First-principles data

Calculations on ZrSi5C6 [P-4m2] with GFN1-xTB (tight binding) (remark: doubtful: the cell is unstable against strain in DFT) yield an elastic constant C11 of 368.4 GPa, an elastic constant C12 of 59.18 GPa, an elastic constant C13 of 127.6 GPa, an elastic constant C33 of 260.2 GPa and an elastic constant C44 of -22.72 GPa.

Calculations on cubic Pb3HgTe4 [P-43m, no. 215] with SevenNet-l3i5 (machine-learned potential) yield an elastic constant C11 of 28.27 GPa, an elastic constant C12 of 24.11 GPa and an elastic constant C44 of -8.86 GPa.

With GGA-PBEsol, we obtain for hexagonal platinum monogermanide [P-6m2, no. 187] (remark: doubtful: the cell is unstable against strain in DFT) an elastic constant C11 of 71.71 GPa, an elastic constant C12 of 54.33 GPa, an elastic constant C13 of 108.3 GPa, an elastic constant C33 of 316.9 GPa and an elastic constant C44 of -53.02 GPa.

With PET-OMAD-S (machine-learned potential), we obtain for tetragonal Ba2Cu3Se2Te2 [I4/mmm, no. 139] an elastic constant C11 of 86.71 GPa, an elastic constant C12 of 36.63 GPa, an elastic constant C13 of 12.01 GPa, an elastic constant C33 of 45.37 GPa and an elastic constant C44 of -13.39 GPa.

Calculations on Cu2O [Fm-3m] with GGA-PBEsol (remark: doubtful: the cell is unstable against strain in DFT) yield an elastic constant C11 of 182.8 GPa, an elastic constant C12 of 125.6 GPa and an elastic constant C44 of -22.95 GPa.

Calculations on hexagonal Os6BSi2 [P-62m, no. 189] with HSE (remark: doubtful: the cell is unstable against strain in DFT) yield an elastic constant C11 of 366.7 GPa, an elastic constant C12 of 474.0 GPa, an elastic constant C13 of 216.3 GPa, an elastic constant C33 of 676.4 GPa and an elastic constant C44 of 176.0 GPa.

With MACE-MPA-0 (machine-learned potential), we obtain for Rb2CdTiO4 [I-4] (on the lattice of K2CdTiO4) (remark: doubtful: it relaxed to a cell whose proportions differ from the given one's by over 8%) an elastic constant C11 of 99.89 GPa, an elastic constant C12 of 51.71 GPa, an elastic constant C13 of 58.24 GPa, an elastic constant C33 of 43.69 GPa and an elastic constant C44 of 16.05 GPa.

Calculations on tetragonal Mn8Cr [I4/mmm, no. 139] with PET-OMat-S (machine-learned potential) yield an elastic constant C11 of -11.15 GPa, an elastic constant C12 of 221.1 GPa, an elastic constant C13 of 88.67 GPa, an elastic constant C33 of 120.0 GPa and an elastic constant C44 of 112.6 GPa.

With MACE-MPA-0 (machine-learned potential), we obtain for cubic Ni3Ga [Fm-3m, no. 225] (remark: doubtful: the cell is unstable against strain in DFT) an elastic constant C11 of 169.8 GPa, an elastic constant C12 of 180.8 GPa and an elastic constant C44 of 115.1 GPa.

Calculations on rhombohedral BiWN3 [R3c, no. 161] with PET-OMat-S (machine-learned potential) (remark: doubtful: the cell is unstable against strain in DFT) yield an elastic constant C11 of 284.0 GPa, an elastic constant C12 of 125.6 GPa, an elastic constant C13 of 50.56 GPa, an elastic constant C33 of 185.1 GPa and an elastic constant C44 of -66.35 GPa.

With SevenNet-l3i5 (machine-learned potential), we obtain for rhombohedral Au2Mg3 [R-3m, no. 166] an elastic constant C11 of 36.85 GPa, an elastic constant C12 of 31.22 GPa, an elastic constant C13 of 56.35 GPa, an elastic constant C33 of 119.6 GPa and an elastic constant C44 of 28.46 GPa.

Calculations on Sr8Ir4Fe3Co [R3m] with SevenNet-0 (machine-learned potential) yield an elastic constant C11 of 54.25 GPa, an elastic constant C12 of 41.60 GPa, an elastic constant C13 of 0.00 GPa, an elastic constant C33 of 0.16 GPa and an elastic constant C44 of -0.03 GPa.